{"formula": "Ba1 Nb1 O6 Sr1 Y1", "sg": "P222", "xc": "r²SCAN", "nearest neighbours (Nb–O) [Å]": 1.98, "nearest neighbours (Y–O) [Å]": 2.22, "nearest neighbours (Sr–O) [Å]": 2.56, "nearest neighbours (Ba–O) [Å]": 2.73}